tetragonal La₅SnTe₄ (space group I4/m, no. 87) by DFT-PBEsol => lowest zone-centre optic mode frequency (negative when imaginary) 51.25 cm^-1
monoclinic Ag₂Ga₂Zn₃ (space group C2/m, no. 12) by PET-OMat-S (machine-learned potential) (remark: doubtful: it relaxed to a cell whose proportions differ from the given one's by over 8%) => lowest zone-centre optic mode frequency (negative when imaginary) 67.67 cm^-1
trigonal IrMoO₆Ru (space group P3m1, no. 156) by DFT-PBEsol => lowest zone-centre optic mode frequency (negative when imaginary) 148.0 cm^-1
CrCdO6I (space group P312) by PET-OMat-S (machine-learned potential) (remark: not the ground state) => lowest zone-centre optic mode frequency (negative when imaginary) 113.7 cm^-1
hexagonal Al₃CuGa₂Y₃ (space group P6̄2m, no. 189) by MACE-MPA-0 (machine-learned potential) => lowest zone-centre optic mode frequency (negative when imaginary) 95.73 cm^-1
rhombohedral CaCu₂Si (space group R3̄m, no. 166) by PET-OMat-S (machine-learned potential) => lowest zone-centre optic mode frequency (negative when imaginary) 118.5 cm^-1
orthorhombic AlPdPt₂Ti₃Zn₂ (space group Amm2, no. 38) by DFT-PBEsol => lowest zone-centre optic mode frequency (negative when imaginary) 80.66 cm^-1
Sc2MnFeCGe2 (space group Cm) by DFT-PBEsol => lowest zone-centre optic mode frequency (negative when imaginary) 131.7 cm^-1
BaNb2O6 (space group C2/m) by DFT-PBEsol => lowest zone-centre optic mode frequency (negative when imaginary) 84.36 cm^-1
Hf4MoGe3 (space group I4/mcm) by DFT-PBEsol => lowest zone-centre optic mode frequency (negative when imaginary) 76.69 cm^-1
tetragonal AuNb₅Pd₄ (space group P4/mmm, no. 123) by DFT-PBEsol => lowest zone-centre optic mode frequency (negative when imaginary) 50.86 cm^-1
orthorhombic Nb₂Ru₅Ta (space group Pbam, no. 55) by PET-MAD-S 1.6 (machine-learned potential) => lowest zone-centre optic mode frequency (negative when imaginary) 68.27 cm^-1